Calculated properties

| compound | space group | case | theory | remark | result |
|---|---|---|---|---|---|
| Si-Si dimer bond cleavage by aqueous HF2⁻ at SiF-Si in the H-terminated nine-atom Si(100) cage cluster model of silicon | - | with 3 extra explicit water molecules and 1 M etchant, via an associative route | ωB97M-V/C-PCM//B3LYP-D4 | this method missed its lab check; the change with temperature is unreliable | per-bond log10 TST rate (rate in s⁻¹) for 1 M etchant at T = 80 °C 3.0 |
| intermetallic Mo3Al | Pm-3n, cubic | isolated 0.75 nm thick (111) slab, 11-layer slab, Al-terminated on both sides | DFT (r2SCAN) | this method missed its lab check on elements' work functions | WF 4.21 eV |
| SiO2 layer on the (110) surface of silicon | - | O atom (bonded to 2 Si at 1.61 to 1.64 Å with an angle of 153°; 0.4 Å into the amorphous SiO2 from the interface) in a stack | r2SCAN ΔSCF on HSE06 geometries | atoms' shifts narrowly missed their lab check; one small model of the interface | O 1s CLS vs. mean BE inside a-SiO2 -0.96 eV |
| antipolar orthorhombic (Pbca) ZrO2 with Ti on 12.5% of the cation sites | - | stress-free, one quasi-random Zr28Ti4O64 cell | DFT (PBEsol) | not checked against measurements | smallest pseudocubic lattice constant 4.979 angstrom; middle pseudocubic lattice parameter 5.039 angstrom; maximum pseudocubic lattice parameter 5.212 angstrom |
| amorphous InGaZnO4 (cooled at 270 K/ps) | - | O atom (bonded to 1 In and 3 Zn; 2.85 Å from the defect) at interstitial H (charge -1; as a hydroxyl; nearest metals Zn at 2.4 Å, Zn at 2.5 Å, Ga at 2.5 Å, Zn at 2.9 Å and Zn at 3.1 Å) | HSE06 on r2SCAN geometries | such values missed their lab check; a learned potential made the glass; metals trap two of the electrons, and in HSE06 such forms are almost never as stable as charge +1 | ¹⁷O QCC (C_Q) -1.01 MHz |
| bare (0001) face of ruthenium | - | reaction MoO2Cl2 → MoO2Cl* + Cl* at a full inhibitor layer of trimethoxy(propyl)silane (bound by Si(nPr)(OMe)3 → SiC6H15O3* + ½ H2; 1.9 per nm²), less one molecule per cell,, surface cell area 1.57 nm² | r2SCAN+rVV10 | not checked against measurements | reaction energy to the adsorbed products, relative to the separated reactants -4.13 eV |
| amorphous SiO2 (4.1 OH/nm²) | - | etch step (*O)3SiF + H2O(g) → (*O)2SiF(OH) + *OH (H2O breaking the Si-O back bond), initial Si site coordination: 1 F at 1.59 Å + 3 O at 1.60/1.63/1.63 Å, A_cell = 1.45 nm² | RPBE//r2SCAN+rVV10 | not checked against measurements; one patch of a glass that a learned potential made; one site of one small amorphous model; the reference surface relaxed to a lower form; the surface is metastable, as it has a lower form | adsorption energy E_ads prior to reaction, with negative values for exothermic adsorption -0.37 eV; reaction energy from the separated reactants to the product -0.95 eV; ΔE_rxn (separated reactants → product, most favourable site found) -0.89 eV |
| hydroxylated MgO(111), with 13.1 bridging OH per nm² | - | etch step *Mg + *OH + HCl(g) → *Mg-Cl + H2O(g) (HCl turning OH into H2O), cell area 0.91 nm² | r2SCAN+rVV10 | - | length of the new magnesium–chlorine bond in the reaction product 2.62 angstrom |
| CH3NC(CH2)N on the Si-terminated (111) surface of NiSi2 | - | - | rev-vdW-DF2 | this method missed its lab check | formation energy E_f with respect to gaseous CH4, NH3 and H2 3.21 eV |
| free-standing (100) slab of antipolar orthorhombic (Pbca) HfO2 with 6 cation layers | - | reference cell for hkl: 10.0 × 5.2 × 5.0 Å, adsorbate loading per face: 3 H2O per 26 Å² | r2SCAN+rVV10 | not checked against measurements | mean q_Bader of H2O at the surface (cation coordination number 0) 0.01 e |
| the reaction Hf(N(CH3)2)4* → Hf(N(CH3)2)3* + N(CH3)2* on Hf/N-terminated HfN(100) | - | - | harmonic transition-state theory on rev-vdW-DF2 | this method missed its lab check on barriers; the program warned about an electronic state | decadic logarithm of the forward rate coefficient in s⁻¹ at 200 °C 6.6; decadic logarithm of the forward rate coefficient in s⁻¹ at 300 °C 7.8; decadic logarithm of the forward rate coefficient in s⁻¹ at 400 °C 8.5; log10 of the site-normalized backward rate constant in s⁻¹ at unit coverages, 300 °C 3.6; base-10 logarithm of the reactive sticking coefficient at 300 °C 0.0 |
| gas-phase reaction BH2(NEtMe) → BH2(NHMe) + C2H4 | - | - | ωB97M-V//PBE0-D3(BJ) | not checked against measurements | enthalpy of reaction at 298 K 81.0 kJ/mol; reaction Gibbs free energy at 298 K and 1 bar 35 kJ/mol; reaction Gibbs free energy at 500 K and 1 bar 2 kJ/mol; reaction Gibbs free energy at 700 K and 1 bar -29 kJ/mol |